Computed values

InPS₃Se in P1, #1 (uniaxially strained by +3% along [001]) was studied in PBEsol, where its average volume per atom equals 25.1 Å^3/atom. BeZn₃Te₄ in I4̄2m, #121 was studied in PBEsol, where its lowest Γ-point phonon frequency excluding acoustic modes (imaginary reported as negative) equals 61.61 cm^-1, its average lattice thermal conductivity at 300 K equals 16.71 W/m·K, its in-plane (⊥ c) lattice thermal conductivity at 300 K equals 16.94 W/m·K, its c-axis phonon thermal conductivity κph at T = 300 K equals 16.25 W/m·K and its average lattice thermal conductivity of the isotopically pure crystal at 300 K equals 17.41 W/m·K.